Compound  Symmetry  System  Theory  Result
AlN  -  -2.25% strain along [11-20], no Poisson relaxation  rSCAN  E_strain 7.238 meV per atom; σ (uniaxial, tension positive) -9.862 GPa
Nb  -  (001) plane strained biaxially by +1.5%, remaining dimensions unchanged  GFN1-xTB (tight binding)  E_strain 6.648 meV per atom; avg. in-plane stress (+ = tension) 2.993 GPa
alpha-Zr2N2S  -  (0001) plane strained biaxially by +2%, remaining dimensions unchanged  PET-MAD-S 1.6 (machine-learned potential)  E_strain 14.40 meV per atom; avg. in-plane stress (+ = tension) 7.554 GPa
GaAs  -  +3% strain applied along the [001] axis  PBE  E_strain 5.002 meV per atom; σ (uniaxial, tension positive) 2.245 GPa
half-Heusler TiCoSb  F-43m  -1.2% biaxial strain in the (001) plane  WC  E_strain 5.241 meV per atom; avg. in-plane stress (+ = tension) -3.985 GPa
cristobalite-type BPO4  -  (100) plane strained biaxially by +3%, remaining dimensions unchanged  PBEsol  E_strain 11.04 meV per atom; avg. in-plane stress (+ = tension) 5.546 GPa
antifluorite Li2O  -  biaxial ε_∥ = +2.4%, (111) plane  r2SCAN  E_strain 2.552 meV per atom; avg. in-plane stress (+ = tension) 3.741 GPa
ScGaN2  P3m1  +3% biaxial strain in the (0001) plane, other dimensions held  RPBE  E_strain 23.00 meV per atom; avg. in-plane stress (+ = tension) 8.430 GPa
MgZnO2  P-6m2  biaxial ε_∥ = +1%, (0001) plane  LDA  E_strain 1.676 meV per atom; avg. in-plane stress (+ = tension) 2.485 GPa
In2AlN3  I-4m2  +3.6% uniaxial strain along [001], other dimensions held  PBEsol  E_strain 10.67 meV per atom; σ (uniaxial, tension positive) 7.119 GPa
Janus SnSSe  P3m1  +2% biaxial strain in the (0001) plane  LDA  E_strain 6.177 meV per atom; avg. in-plane stress (+ = tension) 2.052 GPa
rock salt ScN  -  +2% strain along [001], no Poisson relaxation  r2SCAN  E_strain 5.472 meV per atom; σ (uniaxial, tension positive) 7.384 GPa